Calculated properties

KCuIn$_2$Se$_4$(131) in Cmcm, orthorhombic by r2SCAN+rVV10 (remark: perhaps lowered by a distortion) → surface energy σ 0.42 J/m²
Ag2HgGeTe3Se in Cm, (001) surface by r2SCAN+rVV10 → surface energy σ 0.35 J/m²
Hf$_8$C$_2$N$_3$(20$\bar{1}$) in C2/m, monoclinic by r2SCAN → surface energy σ 2.35 J/m²
Nb5Ge3C in P63/mcm, (21-32) surface by r2SCAN → surface energy σ 2.17 J/m²
tau-boride Ni$_{20}$AlB$_{14}$(311), no spin by r2SCAN → surface energy σ 2.21 J/m²
Mg4NiPb in Immm, (001) surface, no spin by r2SCAN → surface energy σ 0.48 J/m²
Ni$_5$Ir$_4$(100) in I4/mmm, tetragonal by r2SCAN → surface energy σ 2.58 J/m²
Ir$_3$Al$_5$(11$\bar{1}$) in C2/c, monoclinic by r2SCAN → surface energy σ 1.85 J/m²